Ru(C2H5)(CO)* → Ru(CO)* + C2H5* on Ru(0001); harmonic transition-state theory on RPBE//rev-vdW-DF2; log₁₀ of the forward rate constant kf (s⁻¹) at 200 °C: 5.8; log₁₀ of the forward rate constant kf (s⁻¹) at 300 °C: 7.1; log₁₀ of the forward rate constant kf (s⁻¹) at 400 °C: 8.0; log10 kb (s⁻¹ per site, unit coverages) at 300 °C: 10.0
*CHCO → *CHC + *O over Mo(111); harmonic transition-state theory on optB88-vdW//rev-vdW-DF2 (remark: the same calculation in rev-vdW-DF2 missed its lab check on barriers); log₁₀ of the forward rate constant kf (s⁻¹) at 200 °C: 5.6; log₁₀ of the forward rate constant kf (s⁻¹) at 300 °C: 6.9; log₁₀ of the forward rate constant kf (s⁻¹) at 400 °C: 7.9; log10 kb (s⁻¹ per site, unit coverages) at 300 °C: -3.1
the reaction Si(CH3)3(OC(CF3)(CHC(CF3)(O)))* → hfac* + Si(CH3)3* on Ir(111), hfac: hexafluoroacetylacetonate; harmonic transition-state theory on RPBE//rev-vdW-DF2 (remark: the reactant is unbound in this method, so this means little); log₁₀ of the forward rate constant kf (s⁻¹) at 200 °C: -1.7; log₁₀ of the forward rate constant kf (s⁻¹) at 300 °C: 0.8; log₁₀ of the forward rate constant kf (s⁻¹) at 400 °C: 2.6
bond-breaking step that turns adsorbed BBB into adsorbed B2 plus boron adatom on Al/Ni-terminated NiAl(110); harmonic transition-state theory on RPBE//rev-vdW-DF2 (remark: the saddle has no imaginary mode on a rigid slab; the surface itself rearranges); log₁₀ of the forward rate constant kf (s⁻¹) at 200 °C: -2.2; log₁₀ of the forward rate constant kf (s⁻¹) at 300 °C: 0.4; log₁₀ of the forward rate constant kf (s⁻¹) at 400 °C: 2.2
the reaction Hacac* → acac* + H* on Al/Sc-terminated Al3Sc(111), Hacac: acetylacetone (enol), acac: acetylacetonate; harmonic transition-state theory on RPBE//rev-vdW-DF2; log₁₀ of the forward rate constant kf (s⁻¹) at 200 °C: 8.1; log₁₀ of the forward rate constant kf (s⁻¹) at 300 °C: 8.9; log₁₀ of the forward rate constant kf (s⁻¹) at 400 °C: 9.4; log10 kb (s⁻¹ per site, unit coverages) at 300 °C: -3.2; log10 of the reactive sticking probability at 300 °C: -8.5
reaction Ti(N(CH3)2)2(NH2)Cl* → Ti(N(CH3)2)2(NH2)* + Cl* on N/Ti-terminated TiN(100); harmonic transition-state theory on RPBE//rev-vdW-DF2; log₁₀ of the forward rate constant kf (s⁻¹) at 200 °C: 8.9; log₁₀ of the forward rate constant kf (s⁻¹) at 300 °C: 10.1; log₁₀ of the forward rate constant kf (s⁻¹) at 400 °C: 10.9
the reaction H2* + Br* → HBr* + H* on Si-terminated TiSi(210) (axes b < c < a); harmonic transition-state theory on RPBE//rev-vdW-DF2; base-10 logarithm of the per-site forward rate constant in s⁻¹ at 200 °C and unit coverages: -1.8; base-10 logarithm of the per-site forward rate constant in s⁻¹ at 300 °C and unit coverages: 0.8; base-10 logarithm of the per-site forward rate constant in s⁻¹ at 400 °C and unit coverages: 2.7; log10 kb (s⁻¹ per site, unit coverages) at 300 °C: 10.7
dissociation of adsorbed CH2N into adsorbed CH2 and an adsorbed N atom on Al-terminated γ-TiAl(110); harmonic transition-state theory on RPBE//rev-vdW-DF2; log₁₀ of the forward rate constant kf (s⁻¹) at 200 °C: -0.8; log₁₀ of the forward rate constant kf (s⁻¹) at 300 °C: 1.6; log₁₀ of the forward rate constant kf (s⁻¹) at 400 °C: 3.3; log10 kb (s⁻¹ per site, unit coverages) at 300 °C: -6.6
SiBr2Cl(ads) → SiBr2(ads) + Cl(ads) on Si-terminated C54-phase TiSi2(111); harmonic transition-state theory on r2SCAN+rVV10//rev-vdW-DF2 (remark: the same calculation in rev-vdW-DF2 missed its lab check on barriers); log₁₀ of the forward rate constant kf (s⁻¹) at 200 °C: 10.2; log₁₀ of the forward rate constant kf (s⁻¹) at 300 °C: 10.6; log₁₀ of the forward rate constant kf (s⁻¹) at 400 °C: 10.9; log10 kb (s⁻¹ per site, unit coverages) at 300 °C: 10.9
reaction Mo(HN(CH3)2)(N(CH3)2)(NH2)* → Mo(N(CH3)2)(NH2)* + HN(CH3)2* on Mo/N-terminated β-Mo2N(001); harmonic transition-state theory on RPBE//rev-vdW-DF2 (remark: only an estimate, as no saddle converged); log₁₀ of the forward rate constant kf (s⁻¹) at 200 °C: 7.4; log₁₀ of the forward rate constant kf (s⁻¹) at 300 °C: 8.6; log₁₀ of the forward rate constant kf (s⁻¹) at 400 °C: 9.4; log10 kb (s⁻¹ per site, unit coverages) at 300 °C: 7.8
the reaction SiCl2OH* → SiClOH* + Cl* on Si-terminated tetragonal MoSi2(112); harmonic transition-state theory on RPBE//rev-vdW-DF2 (remark: the saddle has no imaginary mode on a rigid slab); log₁₀ of the forward rate constant kf (s⁻¹) at 200 °C: 11.5; log₁₀ of the forward rate constant kf (s⁻¹) at 300 °C: 11.8; log₁₀ of the forward rate constant kf (s⁻¹) at 400 °C: 12.0; log10 kb (s⁻¹ per site, unit coverages) at 300 °C: 7.3
the reaction Cu(iPr-amd)* → Cu(CH3CH(CH2)NC(CH3)NCH(CH3)CH3)* + H* on Al-terminated θ-CuAl2(001), iPr-amd: N,N'-diisopropylacetamidinate; harmonic transition-state theory on optB88-vdW//rev-vdW-DF2 (remark: the same calculation in rev-vdW-DF2 missed its lab check on barriers); log₁₀ of the forward rate constant kf (s⁻¹) at 200 °C: -2.1; log₁₀ of the forward rate constant kf (s⁻¹) at 300 °C: 0.4; log₁₀ of the forward rate constant kf (s⁻¹) at 400 °C: 2.2; log10 kb (s⁻¹ per site, unit coverages) at 300 °C: 0.9; log10 of the reactive sticking probability at 300 °C: 0.0